Compound & Symmetry & Method & Result \\
\hline
Al$_{2}$FeCsF$_{9}$ & No. 15 & HSE06 & theoretical lowest direct bandgap 4.51 eV \\
Ho2PdGe6 & #38 & r2SCAN & density 8.17 g/cm3; E$_{hull}$ (compound itself excluded from the hull) 84 meV/atom; density of states at the Fermi level 0.22 per eV per atom \\
Al$_{6}$GaK & No. 166 & r2SCAN & bulk elastic modulus 46 GPa \\
ScMgSb & P4/nmm & r2SCAN & formation enthalpy -0.6 eV/atom \\